Calculations on SrMg2As2(0001)/zinc selenide (110) with r2SCAN+rVV10 yield an interface separation energy of 0.684 J m-2, a shortest nearest-neighbour distance across the interface of 2.51 Å and an interfacial dipole energy of -1.28 eV.
With r2SCAN+rVV10, we obtain for potassium hexachloroplatinate (110)/cadmium telluride (110) an interface separation energy of 0.192 J m-2, a shortest nearest-neighbour distance across the interface of 2.86 Å and an interfacial dipole energy of -0.104 eV.